{"formula": "amorphous In-Ga oxide (In:Ga = 2:1)", "case": "In atom (bonded to 5 O; 2.64 Å from the defect) at interstitial H (charge +1; as a hydroxyl; nearest metals In at 2.6 Å, In at 2.8 Å, In at 2.8 Å, Ga at 3.3 Å and In at 3.6 Å)", "xc": "LAK on r2SCAN geometries", "remark": "such values missed their lab check, which had only other elements; a learned potential made the glass", "quadrupole coupling C_Q of ¹¹⁵In [MHz]": 220}
{"formula": "amorphous InZnO_x (In/Zn = 2/1)", "case": "In atom (bonded to 6 O; 3.68 Å from the defect) at an O vacancy (charge +2; the missing O was bonded to 4 In; nearest metals In at 2.3 Å, In at 2.4 Å, In at 2.5 Å, In at 2.8 Å and Zn at 3.4 Å)", "xc": "LAK on r2SCAN geometries", "remark": "such values missed their lab check, which had only other elements; a learned potential made the glass", "quadrupole coupling C_Q of ¹¹⁵In [MHz]": -265}